Computed values

compound	space group	method	remark	enthalpy of formation [eV atom⁻¹]	observed
LaNbO4	#216	r²SCAN+D3(BJ)-ATM	-	-3.07	-
ScAlO3	P21/m	r²SCAN+D3(BJ)-ATM	-	-3.58	-
CaInN	#129	PET-MAD-S 1.6 (machine-learned potential)	-	-0.70	-
Zn4STe3	C2/m	PET-OMat-S (machine-learned potential)	-	-0.23	-
Ga2InN6Sc2Y	#8	r²SCAN+SOC	-	-1.05	-
CsBaCl3	P4/mbm	PBEsol+D3	-	-2.61	-
AgCuGa3La	#187	SCAN+rVV10	doubtful: it includes the strain energy of another functional's geometry	-0.46	-
Co2GaNb2Sb	#122	hybrid DFT (HSE06)	-	-0.31	-
C15b Cu4MgSn	-	DFT (r2SCAN)	-	-0.12	-
Hg3Pb3S4Se2	#156	DFT (PBEsol)	-	-0.25	-
Li2AlRhO4	P2/m	N12	doubtful: it includes the strain energy of another functional's geometry	-1.94	-
AgAlS2	#156	MACE-MPA-0+D3(BJ) (machine-learned potential)	-	-0.79	-
CaCdS4Zn2	#38	DFT (PBEsol)	-	-0.99	-
GaInNa2Te4	#121	DFT (LDA)	-	-0.48	-
AsMgPSn	#24	DFT (r2SCAN)	-	-0.41	-
Ga2SnSrZn	#44	SevenNet-l3i5 (machine-learned potential)	-	-0.38	-
Nb6AlGa	Pm-3	SOGGA	-	-0.21	-
InN2STi4	#187	RPA@r²SCAN	-	-1.39	-
NbWSiC3	P3m1	PET-MAD-S 1.6 (machine-learned potential)	-	0.15	-
BrILu2S2	#25	MACE-MPA-0+D3(BJ) (machine-learned potential)	-	-2.10	-
N6Nb3Ta2Ti	#156	DFT (r2SCAN)	-	-1.38	-
Ga2SSe2	I41md	optB86b-vdW	doubtful: it includes the strain energy of another functional's geometry	-0.59	-
Ir2NbV	#123	SCAN	-	-0.68	-
Ga2Pd3	#139	optB88-vdW	doubtful: it includes the strain energy of another functional's geometry	-0.52	-
Hg2Mg2S5Zn	#160	DFT (PBEsol)	-	-0.79	-
KAlO2	Pna21	DFT (r2SCAN)	-	-2.80	KAlO2 (Pbca): formation enthalpy = -1141 kJ/mol, or -2.956 eV/atom (298 K)
Cl5CrK2O	#8	vdW-DF-cx	doubtful: it includes the strain energy of another functional's geometry	-1.71	-
In4Al3As2Bi5	R3m	PET-OMat-S (machine-learned potential)	-	0.01	-
MgNa2SnS4	I-4	PET-OMat-S (machine-learned potential)	-	-1.00	-
AlGaLi2O4	#82	RPA@r²SCAN	-	-2.63	-
HfZr3C4	Pm-3m	rSCAN	-	-1.10	-
CuGaSn	#69	hybrid DFT (HSE06)	-	0.04	-